{"formula": "clinopyroxene CaGe₂O₆Zn", "sg": "#15", "case": "electron carriers", "xc": "HSE06 + SOC", "maximum S²σ/τ at 300 K [×10¹⁰ W/(m K² s)]": 2.5, "maximum S²σ/τ at 600 K [×10¹⁰ W/(m K² s)]": 6.9, "maximum S²σ/τ at 900 K [×10¹⁰ W/(m K² s)]": 12}
{"formula": "As₃In₄P", "sg": "#215", "case": "valence-band holes", "xc": "HSE06 + SOC", "maximum PF/τ at 300 K with a Seebeck coefficient of at least 100 μV/K in magnitude [×10¹⁰ W/(m K² s)]": 5.9, "maximum PF/τ at 600 K with a Seebeck coefficient of at least 100 μV/K in magnitude [×10¹⁰ W/(m K² s)]": 26}
{"formula": "Mg5ZnO6", "sg": "C2/m", "case": "holes", "xc": "HSE06 + SOC", "maximum S²σ/τ at 300 K [×10¹⁰ W/(m K² s)]": 8.8, "maximum S²σ/τ at 600 K [×10¹⁰ W/(m K² s)]": 31, "maximum S²σ/τ at 900 K [×10¹⁰ W/(m K² s)]": 46}
{"formula": "La₂S₅Zr", "sg": "#62", "case": "valence-band holes", "xc": "HSE06 + SOC", "maximum PF/τ at 300 K with a Seebeck coefficient of at least 100 μV/K in magnitude [×10¹⁰ W/(m K² s)]": 3.1, "maximum PF/τ at 600 K with a Seebeck coefficient of at least 100 μV/K in magnitude [×10¹⁰ W/(m K² s)]": 12}
{"formula": "Ga₂Se₃TeZn", "sg": "#1", "case": "valence-band holes", "xc": "r2SCAN + SOC", "maximum PF/τ at 300 K with a Seebeck coefficient of at least 100 μV/K in magnitude [×10¹⁰ W/(m K² s)]": 5.5, "maximum PF/τ at 600 K with a Seebeck coefficient of at least 100 μV/K in magnitude [×10¹⁰ W/(m K² s)]": 25}
{"formula": "cubic double perovskite MgO₆Sr₂Te", "sg": "#225", "case": "valence-band holes", "xc": "HSE06 + SOC", "maximum S²σ/τ at 300 K [×10¹⁰ W/(m K² s)]": 31, "maximum S²σ/τ at 600 K [×10¹⁰ W/(m K² s)]": 61, "maximum S²σ/τ at 900 K [×10¹⁰ W/(m K² s)]": 76}
{"formula": "Bi₂Ni₄Sb₂Ti₃", "sg": "#121", "case": "electron carriers", "xc": "HSE06 + SOC", "maximum S²σ/τ at 300 K [×10¹⁰ W/(m K² s)]": 11, "maximum S²σ/τ at 600 K [×10¹⁰ W/(m K² s)]": 33, "maximum S²σ/τ at 900 K [×10¹⁰ W/(m K² s)]": 58}
{"formula": "Rb2PbCl6", "sg": "Fm-3m", "case": "holes", "xc": "r2SCAN + SOC", "maximum S²σ/τ at 300 K [×10¹⁰ W/(m K² s)]": 24, "maximum S²σ/τ at 600 K [×10¹⁰ W/(m K² s)]": 37, "maximum S²σ/τ at 900 K [×10¹⁰ W/(m K² s)]": 42}